Relaxed structures from a DFT study of a Ga vacancy near the interface of Si3N4 on the polar faces of Al0.25Ga0.75N

They can include metastable forms and reference structures, such as a clean host or a free molecule. Learned potentials proposed many of the starting structures, and made any amorphous part.

A periodic cell (Al20Ga54H21N146Si50, charge +3), relaxed in r2SCAN:
291
Lattice="11.4786 0 0 -0.4415 11.4701 0 -0.3003 -0.2072 23.7841" pbc="T T T"
H 7.244 10.338 0.022
N 10.191 1.196 0.476
N 0.044 6.621 0.531
N 9.174 4.397 0.68
N 6.985 1.98 0.802
N 3.825 2.709 0.835
N 0.745 3.514 0.836
N 6.083 5.025 0.766
N 2.116 8.892 0.833
N 10.557 9.679 0.801
N 4.297 11.077 0.779
N 8.3 7.368 0.935
N 5.234 8.042 0.912
N 1.628 0.41 0.959
N 3.094 5.798 0.966
N 7.456 10.425 1.008
Ga 8.746 2.484 1.214
Al 0.397 1.674 1.343
Ga 10.161 7.851 1.271
Al 9.245 10.965 1.289
Ga 6.518 0.278 1.408
Ga 3.353 0.89 1.422
Ga 5.674 3.187 1.375
Ga 2.567 4.085 1.441
Ga 10.955 4.868 1.384
Ga 7.829 5.551 1.406
Al 4.758 6.265 1.43
Ga 1.782 7.045 1.363
Al 0.83 10.18 1.399
Ga 6.97 8.643 1.509
Ga 3.885 9.332 1.48
N 8.786 2.5 3.249
N 9.222 10.921 3.222
N 0.349 1.741 3.271
N 10.963 4.836 3.301
N 10.128 7.831 3.259
N 0.844 10.059 3.32
N 6.518 0.199 3.371
N 3.481 0.944 3.384
N 5.654 3.321 3.353
N 2.567 4.046 3.401
N 7.831 5.545 3.379
N 4.825 6.327 3.367
N 1.728 7.106 3.366
N 3.891 9.313 3.419
N 6.957 8.605 3.469
Ga 8.366 7.347 3.736
Ga 1.671 0.425 3.896
Ga 10.095 1.223 3.921
Ga 6.99 2.012 3.89
Ga 0.799 3.504 3.945
Ga 9.22 4.262 3.905
Al 6.075 5.053 3.938
Al 3.03 5.821 3.891
Ga 10.537 9.625 3.931
Ga 7.46 10.451 3.928
Ga 3.89 2.745 3.96
Ga -0.032 6.594 4.019
Al 5.201 8.069 3.979
Al 2.122 8.843 3.975
Ga 4.332 11.138 4.013
N 6.105 5.053 5.841
N 3.011 5.833 5.841
N 1.675 0.408 5.895
N 10.088 1.198 5.895
N 6.979 1.969 5.887
N 3.88 2.736 5.917
N 0.771 3.498 5.916
N 9.263 4.27 5.883
N 0.022 6.465 5.923
N 8.649 7.448 5.946
N 5.17 8.122 5.88
N 2.142 8.837 5.891
N 10.485 9.627 5.868
N 7.415 10.487 5.913
N 4.365 11.12 5.982
Al 1.691 7.078 6.444
Al 6.522 0.25 6.516
Ga 3.43 0.944 6.535
Ga 0.384 1.702 6.531
Ga 8.76 2.452 6.488
Ga 5.638 3.23 6.508
Ga 2.555 4.041 6.49
Al 11.003 4.786 6.481
Ga 7.844 5.336 6.498
Ga 4.754 6.309 6.503
Ga 6.775 8.843 6.533
Al 3.833 9.378 6.505
Ga 0.764 10.076 6.518
Ga 9.225 10.881 6.532
N 9.591 7.775 6.576
N 6.54 0.21 8.428
N 8.741 2.507 8.439
N 10.984 4.746 8.399
N 7.814 5.521 8.397
N 1.756 7.102 8.361
N 6.902 8.651 8.425
N 3.892 9.336 8.4
N 3.43 0.997 8.509
N 0.408 1.669 8.524
N 5.622 3.271 8.471
N 2.608 3.999 8.472
N 4.842 6.317 8.467
N 0.829 10.174 8.528
N 9.205 10.894 8.508
Ga 9.21 4.286 9.048
Al 5.143 8.099 9.042
Ga 10.067 1.28 9.117
Ga 6.966 1.996 9.099
Al 3.896 2.746 9.099
Ga 0.87 3.452 9.141
Al 6.06 4.989 9.059
Ga 3.063 5.783 9.092
Ga 0.211 6.35 9.067
Ga 7.973 7.261 9.07
Ga 2.145 8.861 9.14
Ga 7.423 10.447 9.133
Ga 4.308 11.138 9.07
Al 1.755 0.47 9.162
Ga 10.652 10.091 9.407
N 9.19 4.319 10.948
N 6.133 5.008 10.935
N -0.026 6.655 10.9
N 8.364 7.401 10.867
N 5.213 8.093 10.909
N 3.903 2.769 10.993
N 2.962 5.844 11.027
N 4.262 11.053 11.004
N 1.679 0.447 11.074
N 10.057 1.298 11.054
N 7.034 1.99 11.058
N 0.815 3.493 11.129
N 2.183 8.814 11.089
N 7.429 10.426 11.068
N 10.56 9.799 11.283
Ga 6.446 0.188 11.616
Al 8.774 2.582 11.595
Ga 10.96 4.848 11.554
Ga 7.857 5.605 11.609
Ga 4.781 6.275 11.577
Ga 10.111 7.922 11.597
Ga 6.967 8.627 11.588
Al 3.935 9.28 11.634
Ga 3.468 0.976 11.72
Al 0.35 1.698 11.666
Ga 5.661 3.226 11.659
Al 1.689 7.084 11.692
Ga 2.609 4.053 11.804
Ga 0.996 10.139 11.949
Ga 9.091 11.071 11.865
H 0.221 1.457 13.231
H 3.624 1.103 13.283
N 6.097 0.038 13.438
N 8.948 2.953 13.387
N 10.803 5.209 13.447
N 6.985 8.27 13.434
N 8.088 5.779 13.489
N 5.016 6.11 13.453
N 1.39 7.165 13.536
N 9.994 7.817 13.467
N 4.065 8.699 13.555
N 5.581 3.147 13.728
N 2.956 4.288 13.657
N 9.033 -0.001 13.822
N 1.586 9.839 13.827
H 6.553 3.402 13.945
H -0.009 4.538 13.886
Si 9.156 4.571 13.948
Si 8.402 7.425 14.017
H 4.265 9.626 13.971
Si -0.209 6.849 14.127
Si 5.49 7.618 14.057
Si 4.556 4.661 14.228
H 0.452 2.644 14.308
Si 2.391 8.343 14.334
H 9.335 10.982 14.395
Si 5.624 1.362 14.496
Si 6.959 11.198 14.509
Si 8.85 1.743 14.591
N 0.551 3.406 14.987
Si 2.176 3.904 15.128
Si 0.898 10.614 15.125
N 7.278 1.399 15.165
N 1.527 0.815 15.377
N 10.669 10.653 15.531
N 9.209 4.326 15.606
N 3.381 2.744 15.7
N 8.47 7.868 15.707
N 4.665 0.472 15.776
N 10.11 1.845 15.771
N 5.695 7.66 15.756
N 6.588 10.178 15.789
N 4.712 4.843 15.949
N -0.385 6.798 15.863
Si 10.628 3.465 16.038
N 2.811 8.044 16.003
Si 3.026 1.186 16.149
Si -0.095 0.809 16.154
H 9.034 5.104 16.23
N 1.951 5.263 16.24
Si 7.04 8.593 16.309
N 1.282 10.016 16.748
Si 9.805 7.587 16.759
Si 4.374 7.929 16.757
Si 5.269 10.866 16.797
Si 4.543 3.351 16.851
H 6.447 2.092 16.957
Si 0.503 5.756 17.012
Si 3.44 5.399 17.061
Si -0.37 10.195 17.158
N 4.242 9.576 17.384
N 11.083 4.214 17.472
Si 2.507 9.167 17.466
N 5.699 2.374 17.594
H 6.81 6.04 17.691
N 2.593 1.357 17.79
N 10.294 8.915 17.797
N -0.143 0.313 17.865
N 9.397 6.429 17.938
N 6.851 0.12 18.038
N 4.055 6.705 17.955
N 7.083 8.766 18.014
N 3.486 4.007 18.053
H 2.045 0.616 18.2
N 0.603 6.753 18.44
H 8.733 2.142 18.536
Si 7.926 5.987 18.651
Si 7.371 10.36 18.747
Si 2.669 2.734 18.799
Si 10.063 3.884 18.916
Si 5.912 1.275 19.023
N 9.648 2.205 18.976
N 8.356 4.425 19.2
Si 10.565 6.511 19.228
N 2.107 8.849 19.193
Si 10.359 0.682 19.28
N 8.978 10.669 19.364
Si 10.107 9.294 19.505
Si 6.499 8.119 19.579
Si 4.272 6.276 19.683
N 4.979 -0.071 19.818
N 1.296 3.024 19.826
Si 1.605 7.267 19.796
N 10.932 4.979 19.937
N 3.814 2.298 19.979
N 5.423 4.901 20.027
N 2.562 5.857 20.128
N 7.495 6.855 20.104
N 4.89 7.921 20.13
N 6.402 2.473 20.243
N 9.894 7.767 20.175
N 6.64 9.747 20.182
Si 7.109 4.043 20.295
N 2.14 0.315 20.363
Si 1.714 10.061 20.441
Si 1.13 4.652 20.469
N -0.03 9.883 20.459
Si 4.894 3.366 20.616
Si 3.772 0.738 20.652
Si 4.779 9.727 20.664
Si 1.125 1.591 20.908
N 10.985 0.932 20.998
H -0.39 10.697 20.975
Si 8.689 7.366 21.326
N 0.704 7.366 21.414
H 0.162 8.231 21.375
N 3.133 9.87 21.538
Si 7.258 10.081 21.78
N 8.365 0.272 22.015
N 7.343 4.323 22.039
N 0.778 4.823 22.185
N 9.545 6.025 22.223
N 8.195 8.728 22.201
H 7.551 0.833 22.292
N 4.068 0.938 22.334
N 4.502 3.646 22.274
N 5.528 10.137 22.275
Si 9.802 1.252 22.357
N 1.662 2.286 22.4
N 10.102 3.031 22.379
H 5.462 6.151 22.403
Si -0.161 6.234 22.484
Si 8.956 4.4 22.678
Si 5.757 4.755 22.782
Si 4.043 10.822 22.805
Si 3.415 2.409 22.891
Si 0.366 3.344 22.89
H 1.892 8.667 23.595
H 10.21 9.461 23.559
H 7.936 7.336 23.704
H 4.965 7.9 23.673

A periodic cell (Al20Ga54H21N146Si50, charge +3), relaxed in r2SCAN:
291
Lattice="11.4786 0 0 -0.4415 11.4701 0 -0.3003 -0.2072 23.7841" pbc="T T T"
H 7.379 10.24 0.056
N 10.186 1.165 0.499
N 0.018 6.609 0.563
N 9.158 4.38 0.688
N 6.981 1.949 0.792
N 3.816 2.688 0.837
N 0.738 3.492 0.845
N 6.074 5 0.772
N 4.287 11.057 0.778
N 8.291 7.339 0.948
N 5.237 8.024 0.925
N 2.1 8.879 0.873
N 10.541 9.629 0.89
N 1.615 0.372 1.002
N 3.076 5.782 0.97
N 7.477 10.385 1.051
Ga 8.735 2.464 1.24
Ga 6.528 0.238 1.41
Ga 3.348 0.866 1.446
Al 0.387 1.655 1.369
Ga 5.673 3.157 1.392
Ga 10.939 4.841 1.405
Al 4.757 6.249 1.444
Ga 1.76 7.032 1.392
Ga 10.109 7.808 1.4
Al 9.254 10.934 1.37
Ga 2.558 4.058 1.462
Ga 7.82 5.543 1.453
Ga 3.885 9.309 1.496
Al 0.806 10.145 1.469
Ga 6.982 8.592 1.578
N 0.343 1.724 3.288
N 8.782 2.468 3.256
N 10.951 4.811 3.31
N 9.236 10.874 3.315
N 6.517 0.169 3.37
N 3.465 0.92 3.397
N 5.642 3.279 3.351
N 2.561 4.031 3.407
N 7.798 5.501 3.381
N 4.801 6.3 3.363
N 1.715 7.088 3.377
N 10.031 7.769 3.397
N 3.87 9.299 3.425
N 0.793 10.028 3.406
N 6.931 8.573 3.496
Ga 1.658 0.414 3.934
Ga 6.985 1.981 3.918
Ga 9.196 4.248 3.93
Al 3.021 5.803 3.925
Ga 10.092 1.21 3.955
Ga 3.884 2.723 3.984
Ga 0.789 3.493 3.97
Al 6.053 5.014 3.958
Al 5.179 8.048 4.003
Al 2.118 8.825 4.012
Ga 10.5 9.533 4.003
Ga 7.438 10.405 3.97
Ga 4.33 11.119 4.031
Ga -0.05 6.561 4.052
Ga 8.261 7.268 4.112
N 6.092 5.017 5.842
N 3.02 5.822 5.848
N 1.67 0.414 5.915
N 10.101 1.193 5.914
N 6.991 1.931 5.895
N 3.886 2.731 5.929
N 0.771 3.498 5.926
N 9.246 4.306 5.882
N 0.092 6.446 5.927
N 5.168 8.107 5.885
N 2.165 8.843 5.916
N 7.432 10.409 5.929
N 4.367 11.116 5.987
N 10.505 9.433 6.194
Ga 7.86 5.591 6.397
Al 6.536 0.198 6.531
Ga 8.749 2.503 6.504
Ga 5.666 3.234 6.523
Ga 2.562 4.04 6.513
Al 10.992 4.796 6.496
Ga 4.772 6.292 6.507
Al 1.736 7.072 6.478
Ga 6.948 8.598 6.45
Al 3.897 9.361 6.529
Ga 3.453 0.955 6.566
Ga 0.391 1.72 6.58
Ga 0.917 10.132 6.646
Ga 9.14 10.962 6.623
N 10.094 8.291 6.814
N 10.142 8.174 8.144
N 7.855 5.601 8.346
N 6.55 0.224 8.431
N 8.761 2.531 8.442
N 10.992 4.808 8.399
N 1.754 7.131 8.374
N 6.971 8.636 8.393
N 3.944 9.344 8.415
N 3.447 1.028 8.529
N 0.431 1.717 8.55
N 5.651 3.302 8.48
N 2.621 4.023 8.48
N 4.84 6.329 8.464
N 9.21 10.972 8.533
N 0.913 10.238 8.58
Ga 8.301 7.373 8.94
Ga 9.203 4.337 8.995
Al 6.123 5.053 9.017
Ga 0.037 6.569 8.954
Al 5.234 8.098 9.014
Ga 10.096 1.3 9.134
Ga 6.988 2.012 9.088
Al 3.919 2.782 9.1
Ga 0.862 3.533 9.136
Ga 3.046 5.82 9.086
Ga 2.195 8.873 9.145
Ga 7.428 10.428 9.094
Ga 4.322 11.153 9.07
Al 1.761 0.51 9.208
Ga 10.622 9.853 9.229
N 8.4 7.426 10.836
N 9.2 4.342 10.916
N 6.16 5.035 10.912
N -0.024 6.7 10.866
N 5.237 8.107 10.898
N 3.922 2.798 11.005
N 2.978 5.866 11.032
N 7.446 10.429 11.039
N 4.276 11.072 11.006
N 1.712 0.497 11.127
N 10.082 1.33 11.065
N 7.051 2 11.055
N 0.827 3.535 11.13
N 2.204 8.832 11.093
N 10.581 9.801 11.203
Ga 10.966 4.907 11.492
Ga 7.889 5.657 11.546
Ga 4.806 6.292 11.541
Ga 7.008 8.616 11.541
Ga 6.479 0.187 11.586
Al 8.792 2.611 11.571
Ga 5.696 3.262 11.621
Ga 10.121 7.95 11.589
Al 3.957 9.29 11.611
Ga 3.51 1.002 11.722
Al 0.363 1.747 11.675
Al 1.678 7.099 11.653
Ga 2.618 4.083 11.774
Ga 9.132 11.066 11.775
Ga 0.98 10.154 11.886
H 0.229 1.549 13.247
H 3.801 1.169 13.304
N 6.107 0.004 13.411
N 8.942 2.972 13.373
N 10.799 5.231 13.418
N 5.018 6.119 13.443
N 6.989 8.293 13.422
N 8.089 5.803 13.457
N 1.398 7.159 13.526
N 10.002 7.844 13.474
N 4.068 8.705 13.549
N 5.592 3.163 13.722
N 2.973 4.288 13.668
N 9.034 0.013 13.792
H -0.011 4.56 13.831
N 1.576 9.841 13.814
H 6.566 3.405 13.945
Si 9.153 4.592 13.913
H 4.273 9.636 13.95
Si 8.404 7.441 13.995
Si 5.498 7.635 14.032
Si -0.21 6.859 14.108
Si 4.588 4.666 14.218
H 0.442 2.681 14.284
Si 2.39 8.354 14.3
Si 5.608 1.347 14.418
H 9.334 10.993 14.351
Si 6.97 11.195 14.479
Si 8.84 1.745 14.553
N 0.543 3.426 14.989
N 7.262 1.397 15.128
Si 2.156 3.933 15.13
Si 0.886 10.611 15.108
N 1.518 0.815 15.366
N 10.66 10.659 15.527
N 9.205 4.356 15.581
N 3.343 2.769 15.717
N 5.693 7.666 15.743
N 8.467 7.87 15.702
N 4.657 0.488 15.754
N 10.093 1.859 15.758
N 6.59 10.187 15.781
N 4.722 4.846 15.949
N -0.382 6.807 15.86
Si 10.608 3.481 16.017
N 2.81 8.049 15.994
Si -0.112 0.82 16.133
Si 3.016 1.186 16.126
H 9.031 5.141 16.194
N 1.953 5.28 16.254
Si 7.038 8.599 16.293
Si 9.802 7.593 16.747
Si 4.376 7.934 16.742
N 1.272 10.021 16.742
Si 4.545 3.357 16.839
Si 5.271 10.882 16.765
H 6.432 2.076 16.935
Si 0.487 5.765 17.007
Si 3.449 5.41 17.058
Si -0.379 10.206 17.148
N 4.23 9.59 17.359
N 11.068 4.221 17.465
Si 2.495 9.168 17.451
N 5.681 2.353 17.576
H 6.803 6.048 17.69
N 2.587 1.36 17.776
N 10.289 8.922 17.794
N -0.151 0.323 17.859
N 9.395 6.444 17.944
N 6.837 0.121 18.031
N 3.49 4.009 18.049
N 4.057 6.715 17.953
N 7.074 8.771 18.006
H 1.986 0.639 18.151
N 0.594 6.753 18.447
H 8.737 2.141 18.513
Si 7.923 5.99 18.642
Si 7.362 10.364 18.739
Si 2.663 2.731 18.794
Si 10.057 3.885 18.906
Si 5.895 1.269 19.016
N 9.638 2.208 18.98
N 8.352 4.431 19.196
Si 10.56 6.511 19.233
N 2.102 8.847 19.185
Si 10.353 0.688 19.278
N 8.968 10.676 19.359
Si 10.096 9.304 19.492
Si 6.496 8.131 19.57
Si 4.268 6.284 19.68
N 4.971 -0.078 19.815
N 1.299 3.025 19.832
Si 1.597 7.267 19.795
N 10.929 4.976 19.935
N 3.823 2.29 19.958
N 5.417 4.904 20.014
N 2.558 5.862 20.131
N 7.499 6.868 20.1
N 4.89 7.923 20.126
N 6.394 2.479 20.218
N 9.878 7.774 20.18
N 6.636 9.753 20.179
N 2.132 0.315 20.349
Si 7.111 4.042 20.295
Si 1.708 10.06 20.431
Si 1.123 4.65 20.482
N -0.039 9.877 20.454
Si 3.764 0.733 20.648
Si 4.886 3.37 20.612
Si 4.771 9.726 20.666
Si 1.115 1.585 20.91
N 10.976 0.924 21
H -0.404 10.682 20.985
Si 8.677 7.365 21.348
N 0.67 7.356 21.41
H 0.149 8.233 21.385
N 3.12 9.865 21.53
Si 7.241 10.089 21.785
N 8.352 0.271 22.028
N 7.335 4.31 22.035
N 0.761 4.817 22.198
N 9.53 6.015 22.226
N 8.184 8.736 22.202
N 4.059 0.929 22.328
N 4.493 3.634 22.268
N 5.514 10.135 22.268
H 7.552 0.817 22.373
Si 9.796 1.234 22.381
N 1.654 2.275 22.402
N 10.096 3.015 22.391
H 5.456 6.128 22.403
Si -0.184 6.228 22.518
Si 8.942 4.384 22.698
Si 5.753 4.736 22.801
Si 4.032 10.813 22.812
Si 3.408 2.395 22.9
Si 0.356 3.33 22.904
H 1.851 8.677 23.633
H 10.185 9.385 23.649
H 7.949 7.302 23.722
H 4.988 7.891 23.689

A periodic cell (Al20Ga54H21N146Si50, charge +3), relaxed in r2SCAN:
291
Lattice="11.4786 0 0 -0.4415 11.4701 0 -0.3003 -0.2072 23.7841" pbc="T T T"
H 7.337 10.24 0.048
N 10.213 1.2 0.479
N 0.056 6.639 0.551
N 9.182 4.41 0.689
N 7.006 1.975 0.789
N 3.848 2.719 0.837
N 0.765 3.527 0.837
N 6.118 5.032 0.781
N 2.148 8.904 0.845
N 10.583 9.681 0.834
N 4.32 11.08 0.78
N 5.284 8.048 0.94
N 1.658 0.421 0.976
N 3.123 5.808 0.963
N 8.344 7.376 0.968
N 7.494 10.404 1.034
Ga 8.758 2.497 1.233
Al 0.414 1.69 1.348
Al 9.272 10.97 1.314
Ga 6.559 0.266 1.409
Ga 3.393 0.899 1.437
Ga 5.707 3.188 1.392
Ga 10.963 4.873 1.393
Ga 1.805 7.055 1.365
Ga 10.177 7.867 1.364
Al 0.855 10.184 1.409
Ga 2.59 4.091 1.451
Ga 7.861 5.578 1.469
Al 4.796 6.273 1.452
Ga 3.928 9.332 1.498
Ga 7.023 8.621 1.598
N 0.374 1.758 3.264
N 8.803 2.513 3.25
N 10.973 4.845 3.3
N 0.873 10.089 3.34
N 9.249 10.94 3.25
N 6.552 0.193 3.37
N 3.516 0.956 3.385
N 5.686 3.325 3.356
N 2.592 4.06 3.399
N 7.861 5.577 3.418
N 4.845 6.327 3.376
N 1.761 7.114 3.358
N 10.154 7.88 3.362
N 3.921 9.315 3.43
N 7 8.59 3.526
Ga 1.707 0.465 3.904
Ga 10.117 1.255 3.931
Ga 7.011 2.007 3.915
Ga 0.819 3.523 3.95
Ga 9.224 4.277 3.942
Al 3.06 5.828 3.917
Ga 3.922 2.759 3.975
Al 6.107 5.059 3.97
Ga 0 6.596 4.011
Ga 8.421 7.354 4.019
Al 5.236 8.068 4.019
Al 2.154 8.852 3.981
Ga 10.573 9.689 3.976
Ga 7.479 10.437 3.971
Ga 4.367 11.141 4.027
N 3.028 5.838 5.846
N 1.707 0.445 5.883
N 10.118 1.208 5.888
N 6.994 1.941 5.894
N 3.901 2.741 5.92
N 0.795 3.499 5.906
N 9.256 4.264 5.9
N 6.116 5.039 5.858
N 0.096 6.394 5.887
N 5.205 8.119 5.905
N 2.131 8.855 5.888
N 7.49 10.437 5.935
N 4.395 11.114 5.983
N 8.484 7.359 6.085
Al 6.572 0.205 6.531
Ga 3.473 0.951 6.547
Ga 0.403 1.721 6.545
Ga 8.763 2.456 6.502
Ga 5.667 3.233 6.526
Ga 2.573 4.044 6.505
Al 10.995 4.745 6.495
Ga 7.861 5.433 6.533
Ga 4.779 6.304 6.526
Al 1.722 7.081 6.465
Ga 6.932 8.697 6.546
Al 3.878 9.367 6.517
Ga 0.777 10.143 6.494
Ga 9.329 10.857 6.477
N 9.693 7.635 6.723
N 9.79 7.579 7.985
N 6.541 0.194 8.432
N 8.739 2.474 8.443
N 10.963 4.756 8.397
N 7.758 5.46 8.44
N 1.706 7.103 8.357
N 3.887 9.324 8.404
N 3.423 0.985 8.511
N 0.408 1.682 8.521
N 5.605 3.249 8.484
N 2.595 3.995 8.473
N 4.802 6.301 8.483
N 6.886 8.627 8.459
N 0.816 10.176 8.49
N 9.22 10.865 8.457
Ga -0.023 6.54 8.926
Ga 9.18 4.273 9.034
Ga 8.121 7.264 9.002
Al 5.161 8.08 9.038
Ga 10.072 1.249 9.099
Ga 6.961 1.98 9.096
Al 3.879 2.74 9.1
Ga 0.837 3.498 9.131
Al 6.041 4.982 9.068
Ga 2.999 5.795 9.087
Ga 2.137 8.848 9.11
Ga 7.42 10.4 9.098
Ga 4.307 11.123 9.065
Al 1.735 0.471 9.155
Ga 10.625 9.984 9.345
N -0.069 6.675 10.845
N 9.172 4.308 10.944
N 8.329 7.379 10.871
N 5.187 8.08 10.914
N 10.049 1.285 11.04
N 3.881 2.759 11
N 6.097 4.992 10.953
N 2.93 5.839 11.031
N 7.424 10.409 11.047
N 4.251 11.044 11.001
N 1.665 0.442 11.069
N 7.023 1.977 11.061
N 0.796 3.499 11.124
N 2.159 8.814 11.067
N 10.543 9.775 11.244
Ga 10.942 4.878 11.495
Ga 6.446 0.167 11.593
Al 0.335 1.703 11.649
Al 8.768 2.575 11.579
Ga 5.648 3.216 11.64
Ga 7.835 5.608 11.579
Ga 4.752 6.269 11.563
Al 1.635 7.081 11.642
Ga 10.068 7.901 11.58
Ga 6.96 8.596 11.555
Al 3.913 9.268 11.61
Ga 3.457 0.962 11.712
Ga 2.587 4.051 11.78
Ga 9.086 11.051 11.819
Ga 0.964 10.127 11.91
H 0.218 1.486 13.223
H 3.636 1.096 13.281
N 6.097 0.025 13.425
N 8.939 2.946 13.378
N 10.783 5.216 13.417
N 6.965 8.28 13.431
N 8.062 5.775 13.481
N 4.987 6.114 13.455
N 1.373 7.155 13.516
N 9.973 7.823 13.465
N 4.042 8.698 13.548
N 5.572 3.139 13.739
N 2.958 4.268 13.664
N 9.029 -0.006 13.805
H -0.023 4.549 13.834
N 1.559 9.832 13.813
H 6.548 3.394 13.938
Si 9.141 4.571 13.92
Si 8.379 7.42 14.001
Si 5.474 7.627 14.042
H 4.241 9.63 13.95
Si -0.232 6.85 14.104
Si 4.565 4.658 14.225
H 0.439 2.667 14.291
Si 2.37 8.339 14.307
H 9.331 10.976 14.371
Si 5.636 1.354 14.466
Si 6.961 11.185 14.488
Si 8.846 1.733 14.571
N 0.537 3.418 14.986
Si 2.151 3.925 15.132
Si 0.885 10.615 15.11
N 7.276 1.387 15.156
N 1.524 0.817 15.373
N 10.66 10.664 15.527
N 9.198 4.338 15.587
N 3.343 2.771 15.729
N 5.681 7.663 15.748
N 8.456 7.863 15.703
N 4.661 0.495 15.766
N 10.098 1.853 15.768
N 6.582 10.18 15.785
N -0.393 6.805 15.854
Si 10.609 3.477 16.025
N 4.714 4.847 15.951
N 2.798 8.048 15.995
Si -0.103 0.821 16.142
Si 3.02 1.189 16.136
H 9.018 5.125 16.196
N 1.946 5.275 16.25
Si 7.029 8.593 16.298
Si 9.796 7.594 16.746
Si 4.363 7.938 16.743
N 1.271 10.024 16.74
Si 4.548 3.362 16.85
Si 5.266 10.877 16.778
H 6.442 2.091 16.945
Si 0.488 5.77 17.003
Si 3.44 5.412 17.058
Si -0.379 10.207 17.149
N 4.228 9.59 17.366
N 11.07 4.225 17.465
Si 2.494 9.173 17.451
N 5.695 2.373 17.586
H 6.803 6.053 17.699
N 2.599 1.36 17.789
N 10.285 8.926 17.791
N -0.144 0.325 17.862
N 9.395 6.447 17.944
N 6.845 0.126 18.03
N 4.05 6.718 17.952
N 7.078 8.774 18.009
N 3.49 4.015 18.055
H 2.01 0.634 18.172
N 0.598 6.762 18.438
H 8.747 2.148 18.507
Si 7.926 5.997 18.649
Si 7.37 10.368 18.738
Si 2.667 2.737 18.801
Si 10.063 3.893 18.909
Si 5.913 1.279 19.018
N 9.645 2.215 18.98
N 8.358 4.436 19.198
Si 10.565 6.52 19.228
N 2.105 8.858 19.185
Si 10.361 0.695 19.279
N 8.975 10.683 19.361
Si 10.103 9.311 19.492
Si 6.501 8.136 19.574
Si 4.272 6.293 19.678
N 4.981 -0.059 19.816
N 1.296 3.035 19.828
Si 1.603 7.278 19.787
N 10.933 4.988 19.934
N 3.813 2.313 19.983
N 5.425 4.916 20.015
N 2.561 5.87 20.125
N 7.506 6.876 20.107
N 4.894 7.933 20.126
N 6.399 2.487 20.229
N 9.888 7.782 20.177
N 6.644 9.762 20.179
Si 7.119 4.049 20.297
N 2.141 0.326 20.358
Si 1.717 10.071 20.433
Si 1.129 4.664 20.473
N -0.032 9.891 20.453
Si 4.895 3.384 20.617
Si 3.773 0.748 20.653
Si 4.782 9.739 20.664
Si 1.126 1.599 20.911
N 10.986 0.94 21
H -0.396 10.697 20.979
Si 8.689 7.38 21.345
N 0.687 7.375 21.404
H 0.162 8.25 21.375
N 3.134 9.882 21.533
Si 7.258 10.103 21.781
N 8.367 0.289 22.026
N 7.353 4.327 22.036
N 0.78 4.839 22.189
N 9.548 6.038 22.23
N 8.2 8.752 22.202
N 4.073 0.945 22.333
N 4.518 3.655 22.278
N 5.531 10.148 22.268
H 7.565 0.834 22.367
Si 9.809 1.261 22.37
N 1.67 2.296 22.401
N 10.112 3.042 22.385
H 5.476 6.149 22.408
Si -0.163 6.25 22.505
Si 8.961 4.409 22.693
Si 5.779 4.759 22.806
Si 4.052 10.83 22.811
Si 3.432 2.418 22.898
Si 0.374 3.356 22.896
H 1.925 8.69 23.606
H 10.22 9.435 23.594
H 7.99 7.339 23.741
H 5.043 7.916 23.705
